Simulation summary

formula  symmetry  case  method  result
barium lead tungsten oxide BaPbWO6  P312  -  AM05  electron effective mass 0.46 mₑ
MgPd2Cu  P4/mmm  -  OFR2  near-Fermi-level density of states (DOS, window half-width ≈ 0.2 eV) 0.216 states/eV per atom; mean Fermi velocity ⟨vF⟩ 7.814 10⁵ m/s
In3Al2N4As  R3m  under biaxial strain of -1% in the (10-10) plane  WC  near-Fermi-level density of states (DOS, window half-width ≈ 0.2 eV) 0.053 states/eV per atom
WTe2O8  P-3m1  -  rVV10  atomic volume 13.5 Å^3/atom
intermetallic Pd2In  R3m  -  r²SCAN  density 10.57 g/cm3; average distance from each atom to its closest neighbor 2.719 Å; lattice constant a 3.070 Å; c lattice constant 18.92 Å; mean Pd-site bond distance (CN = 12) 2.918 Å
Rb2KTeH  P4/mmm  +3% uniaxial deformation along [100]  GGA-PBEsol  E_strain 2.809 meV atom⁻¹; σ (uniaxial, tension positive) 0.897 GPa
cesium zinc antimonide Cs4ZnSb2  R-3m  same cell size and shape as Fr4ZnSb2  HSE  softest optical mode frequency at q = 0 (negative if unstable) 20.35 cm⁻¹
BaSeSO6  R3  under biaxial strain of -0.8% in the (0001) plane  PET-OMAD-S+D3(BJ) (machine-learned potential)  atomic volume 22.0 Å^3/atom
Y2Ag  I4/mcm  -  vdW-DF3-opt1  near-Fermi-level density of states (DOS, window half-width ≈ 0.2 eV) 1.874 states/eV per atom
Sc2GeSe  C2/m  -  r²SCAN  near-Fermi-level density of states (DOS, window half-width ≈ 0.4 eV) 0.204 states/eV per atom
tantalum niobium hafnium nitride TaNb2HfN4  Pmm2  same cell size and shape as TaNb2VN4  r²SCAN  electrical resistivity at 300 K 23.2 μΩ cm
1T-vanadium ditelluride  P-3m1  under biaxial strain of -3% in the (0001) plane  HSE06+D3(BJ)  net magnetic moment μ 0.52 Bohr magnetons per atom